Computed values

Within HSE06 (partly with r²SCAN force constants) + T-matrix and Boltzmann transport, Co on Si's site in 3C-SiC (F-43m) (charge +1, no free-carrier scattering, 1e20 defects/cm³) (remark: the same calculation in r2SCAN missed its lab check on dopants that give free carriers; the defect's scattering is probably a little low; from a small supercell, whose images affect the defect strongly) is found to have a mean phonon-defect scattering rate from the force-constant change alone (2 THz) of 0.043 ns⁻¹, a mean phonon-defect scattering rate from the force-constant change alone (3 THz) of 0.23 ns⁻¹, a mean phonon-defect scattering rate from the force-constant change alone (4 THz) of 0.75 ns⁻¹, a mean phonon-defect scattering rate from the force-constant change alone (6 THz) of 3.8 ns⁻¹, a mean phonon-defect scattering rate from the force-constant change alone (8 THz) of 21 ns⁻¹ and a mean phonon-defect scattering rate from the force-constant change alone (12 THz) of 39 ns⁻¹. gaseous Ta(NH2)2 (name: diamidotantalum) was studied in ωB97X-D3(BJ), where its Ta-N distance (center to ligand) equals 1.951 Å and its N-Ta-N angle equals 137 degrees. A Si atom (bonded to 1 O at 1.66 Å, 1 Ge at 2.32 Å and 2 Si at 2.33 to 2.60 Å; 1.4 Å from the defect's centre; 0.9 Å into the Si0.75Ge0.25 from the interface) at an O vacancy (charge 0; 0.3 Å into the Si0.75Ge0.25 from the interface) in a stack of SiO₂ on the (001) surface of Si₀.₇₅Ge₀.₂₅ constrained in plane to the silicon lattice was studied in HSE06 ΔSCF (remark: atoms' shifts narrowly missed their lab check; one small model of the interface; the alloy is an ordered stand-in; the frozen core made Si's shifts 12% too large in test molecules), where its core-level Si 2p binding-energy shift (relative to the same atom without the defect) equals -0.55 eV. Within r²SCAN-D4/SMD//B3LYP-D4 with no outer waters, the reaction [Pd(H₂O)₄]²⁺ + C₂H₃N₃ ⇌ [Pd(C₂H₃N₃)(H₂O)₃]²⁺ + H₂O in aqueous solution (ligand, in any protonation state: 1,2,4-triazole) (remark: the same calculation in ωB97M-V/SMD missed its lab check; the method's mean absolute error on like measurements is 8.8 log units) is found to have a log10 of the binding constant at 25 °C of 11.1. Within r²SCAN, the jump of one host Si atom into a neighboring Si vacancy in PdSi (Pnma) (3.61 Å jump with fractional vector 0.15, -0.5, -0.5) (remark: not checked against measurements) is found to have an energy barrier of 1.09 eV. an isolated slab with 8 metal-atom layers built from bulk P21/c Hf₀.₅Zr₀.₅O₂ in the (101) orientation (Hf and Zr in alternate planes, bare) was studied in one-shot HSE06 on r²SCAN+rVV10 orbitals and geometries (remark: not checked against measurements), where its surface energy (mean of both faces) equals 1.63 J/m² and its energy relative to the bulk monoclinic (P21/c) phase equals 523.2 meV per cation. Within ωB97M-V//ωB97X-D3(BJ), gaseous Rh(CO)2⁺ (singlet, cation of: dicarbonylrhodium) (remark: a ground state's spin is unsure) is found to have an electronic energy of the triplet relative to the singlet of -0.08 eV. Within r²SCAN-D4//ωB97X-D3(BJ), the product complex of the gas-phase silylation SiH3N(CH3)2 + SiH2Cl2 → SiH3SiHCl2 + HN(CH3)2 (singlet) (remark: not checked against measurements) is found to have an enthalpy at 298 K relative to the separated reactants of 16.3 kJ/mol. a short-circuited TiN(111)/Al₀.₆₇Sc₀.₃₃N(0001)/TiN(111) capacitor with a wurtzite film and Ti-terminated electrodes (8 cation planes thick, ordered alloy with zigzag chains of the rarer cation, rock-salt TiN strained to fit the film, abrupt single-domain model) was studied in LDA on r²SCAN+rVV10 geometries (remark: the same calculation in HSE06 missed its lab check; the electrode is strained by up to 5.6%), where its electron barrier (interface that the polarization points away from) equals 0.54 eV, its electron barrier (interface that the polarization points toward) equals 1.45 eV, its hole barrier (interface that the polarization points away from) equals 2.33 eV and its hole barrier (interface that the polarization points toward) equals 1.42 eV. Within r²SCAN+rVV10, lithium adatom on free-standing single-layer 1T-PtSe₂ (remark: not checked against measurements) is found to have a formation energy when neutral (from bcc Li) of -0.52 eV. Within r²SCAN on HSE06 geometries, Si on Al's site next to a vacancy of O in α-Al2O3 (R-3c) (charge -2, spin 1/2, about C1 symmetry, nucleus: O with 4 Al at 1.84 to 2.16 Å, 3.29 Å from the atom with the most spin) is found to have a quadrupole coupling eQVzz/h of ¹⁷O of 2.19 MHz and a net spin on the atom (in its Voronoi cell) of 0.026 electrons. A lithium–hydrogen defect pair (Li_Al–Hᵢ) in AlN (in its lowest form at each charge) was studied in r²SCAN (remark: the spin is unsure; not checked against measurements), where its lowest principal value of the elastic dipole (positive if it expands the crystal) (charge +1, Fermi level at the valence band top) equals 4.0 eV, its middle principal value of the elastic dipole (positive if it expands the crystal) (charge +1, Fermi level at the valence band top) equals 4.9 eV and its highest principal value of the elastic dipole (positive if it expands the crystal) (charge +1, Fermi level at the valence band top) equals 15.6 eV. The reaction Si-O + H2 → Si-H + H-O of one molecule with one Si-O bond in amorphous SiO2 (at one 1.64 Å bond picked for a low product, with the attacked Si bonded to 4 O, and the leaving O to 2 Si at an angle of 157° to the bond) was studied in r²SCAN+rVV10 (remark: this method missed its lab check on reaction energies; a learned potential made the glass), where its reaction energy (from the free gas and the empty glass, negative if favourable) equals 0.27 eV. Within rev-vdW-DF2, the reaction SiH3I* → SiH2I* + H* on Si-terminated PtSi(011) (axes b < a < c) (remark: not checked against measurements) is found to have a reaction energy (each species adsorbed separately) of -1.31 eV. Within r²SCAN+rVV10, an erbium dopant on a molybdenum site (Er_Mo) in 2H-MoS₂ (P6₃/mmc) (remark: the spin is unsure) is found to have a unpaired electrons outside 4f shells (charge 0) of 1, a unpaired electrons outside 4f shells (charge -2) of 1 and a unpaired electrons outside 4f shells (charge -3) of 0.0. the gas-phase reaction B(OtBu)3 + HF → BF(OtBu)2 + tBuOH was studied in ωB97M-V//PBE0-D3(BJ) (remark: not checked against measurements; the barrier from the reactants' complex may be much higher), where its activation enthalpy at 298 K (one step, from separated reactants) equals 62.7 kJ/mol, its Gibbs energy of activation at 298 K and 1 bar (one step, from separated reactants) equals 104 kJ/mol, its Gibbs energy of activation at 500 K and 1 bar (one step, from separated reactants) equals 133 kJ/mol and its Gibbs energy of activation at 700 K and 1 bar (one step, from separated reactants) equals 162 kJ/mol.